cubic La3 O1 Y1 [Pm-3m] by SCAN+rVV10 => formation enthalpy -1.30 eV per atom
Hf2ZrSe4Te2 [P3m1], at 1 GPa by r2SCAN+rVV10 => V/N 26.3 A^3/atom
HfSnPtS6 [P3m1] by r2SCAN meta-GGA => hole effective mass (harmonic mean over directions) 1.395 m0
NaLi2F3 [I4/mmm] by HSE06 hybrid DFT => computed Eg (direct) 7.944 eV, hole effective mass (harmonic mean over directions) 1.880 m0
hexagonal C2 Ga1 S1 Ti4 [P-6m2] by r2SCAN meta-GGA => V/N 13.1 A^3/atom
tetragonal Bi1 O2 Sc2 [I4/mmm], constrained to the Y2BiO2 lattice by GGA-PBEsol => mean NN distance 2.426 Å, average Sc-site bond length (4 nearest neighbors) 2.121 Å
tetragonal N3 Na1 [I4/mcm] by r2SCAN+D3(BJ) => formation enthalpy -0.15 eV per atom; vs experiment: N3 Na1 (R-3m): formation enthalpy = 21.3 kJ/mol (298 K)
monoclinic Au1 V1 [P2_1/m] by AM05 (remark: doubtful: it includes the strain energy of another functional's geometry) => formation enthalpy 0.00 eV per atom
In4LiI5 [R-3m] by r2SCAN meta-GGA (remark: without LO-TO splitting) => highest phonon wavenumber at q = 0 (without LO–TO splitting) 207 cm^-1
tetragonal Ag1 In1 [P4/nmm] by r2SCAN-L (remark: doubtful) => ⟨vF⟩ 10.54 10⁵ m/s
orthorhombic Hf3 In1 Ti1 [Imm2], +3% uniaxial deformation along [100], cell otherwise fixed by GGA-PBEsol => lowest optical phonon frequency at Γ (imaginary shown as negative) 49.77 cm^-1
PbSi5C6 [Pmm2] by GGA-PBEsol => formation enthalpy 0.09 eV per atom
hexagonal Cu2 Sb1 Te1 [P-6m2] by GGA-PBEsol => bulk modulus B 93 GPa
D019 Mn3Ge, biaxially strained by +1.2% in the (11-20) plane by r2SCAN meta-GGA => magnetic moment per atom 2.66 μB/atom; vs experiment: unstrained Mn3Ge (D0_22, I4/mmm): saturation moment per atom = 0.23 μB (298 K, composition Mn3.4Ge)
inverse Heusler Mn2RuSn by BEEF-vdW => V/N 15.8 A^3/atom
rhombohedral C2 Ge5 Sn1 [R3m], biaxially strained by +0.75% in the (0001) plane by r2SCAN meta-GGA => cell parameter a 3.761 Å, lattice parameter c 37.20 Å, mass density 5.531 g/cm3, mean NN distance 2.138 Å, shortest C–X distance (X in the first shell) 1.526 Å, distance from carbon to the furthest atom in its first coordination sphere 1.526 Å